Formula & Space group & System & Method & Strain energy E$_{s}$ [meV/atom] & Tension-positive uniaxial stress [GPa] \\
\hline
HfZr$_{2}$TiO$_{8}$ & C222, No. 21 & +0.8% uniaxial strain along [001] & r2SCAN & 0.358 & 1.069 \\